Task: estimate the EAM (force field) result for a cubic Ti₂MoAu(110) slab [Fm3̄m] (11.1 Å thick layer).
Answer: γ_surf 1.33 J m-2

Task: estimate the vdW-DF-cx result for orthorhombic Hf₆TiMoC₆N₂ [Imm2].
Answer: electronic DOS in a window of about ±0.4 eV centered on the Fermi energy 0.304 states/eV per atom

Task: estimate the r²SCAN result for V(Ge)⁰ in tetragonal ordered Sn₀.₅Ge₂Si₀.₅N₄ [I4̄] (periodic cell with 28 atoms) (remark: doubtful).
Answer: calculated largest energy gap near the Fermi level 0.634 eV

Task: estimate the r²SCAN result for Te(S)⁰ (site 1 of 3) in rhombohedral MgCd₆S₃Te₄ [R3m] (periodic cell with 42 atoms).
Answer: average outward displacement of the defect's nearest neighbors 0.219 Å and displacement d_max of the most displaced host atom 0.270 Å

Q: What does MGGAC give for a tetragonal Ti₂TaGe(110) slab [P4/mmm] (4.7 Å thick layer)?
A: The calculated bandgap energy is 0.00 eV.

Q: What does DFT-LDA give for trigonal AuAgIn [P3m1] (remark: doubtful)?
A: The electronic DOS in a window of about ±0.4 eV centered on the Fermi energy is 0.289 states/eV per atom.

Task: estimate the r²SCAN result for MgLaZn2In [F222].
Answer: atomic volume 22.5 A^3/atom

Task: estimate the r2SCAN+D3(BJ) result for monoclinic Tl₃AlGa₂Se₄Te₂ [Cm].
Answer: density ρ 6.253 g cm⁻³, ⟨d_NN⟩ 2.554 Å, cell length a 17.04 Å, lattice constant b 4.042 Å, lattice parameter c 12.53 Å and conventional unit cell angle β 123.7 deg